Calculated properties

Task: estimate the DFT-PBEsol result for BeLi2SiTe4 (P1, no. 1) (+3% equibiaxial strain in (001)).
Answer: longest center-to-vertex distance in the Be coordination polyhedron 2.452 angstrom and out-of-plane strain ε⊥ for the (001) orientation -2.487 %

Q: What does DFT (LDA) give for Co2Pt (C2/m, no. 12) (treated as non-magnetic)?
A: The near-Fermi-level density of states (DOS, window half-width ≈ 0.4 eV) is 2.167 states/eV per atom.

Task: estimate the PET-OMAD-S (machine-learned potential) result for Se2TeZn3 (P31m, no. 157).
Answer: bulk modulus K 56 GPa

Task: estimate the WC result for Fe-langasite Fe3O14SbSi2Sr3 (magnetic ordering: UUD).
Answer: net spin moment 0.2 Bohr magnetons per atom

Task: estimate the DFT (LDA) result for V5RhGa2 (P-4m2).
Answer: power reflection coefficient at 589 nm 57.64 %, refractive index at a wavelength of 589 nm 3.220, k at 589 nm 3.550, refractive index at a wavelength of 193 nm 1.342 and k at 193 nm 2.108

Q: What does r2SCAN+rVV10 give for BrISn (Pnma, no. 62) (remark: doubtful)?
A: The hole conductivity effective mass (directional harmonic mean) is 0.584 m_0.

Task: estimate the evGW0@PBEsol result for La2O6PtZn (P21/c, no. 14).
Answer: computed minimum direct band gap 3.416 eV

Q: What does HSE06+D3(BJ) give for As2Mg2Sc (P-3m1, no. 164) (-3% biaxial (10-10) strain at constant perpendicular cell length)?
A: The computed Eg is 0.0 eV.